zinc-blende gallium monoarsenide, neutral Ga-on-As antisite, 54-atom supercell by DFT-LDA → maximum site-projected spin moment 0.000 Bohr magnetons
MoCoSi (F-43m, no. 216) by revPBE → maximum site-projected spin moment 0.155 Bohr magnetons
FePd3 (110) (Pmmm, no. 47), t_film = 8.9 Å by GGA-PBE (remark: doubtful: differences from other cells or methods may come from unequal k-meshes, smearings or other settings) → maximum site-projected spin moment 3.282 Bohr magnetons
Fe4Co3Pd (Im-3m, no. 229) by DFT-LDA → maximum site-projected spin moment 2.701 Bohr magnetons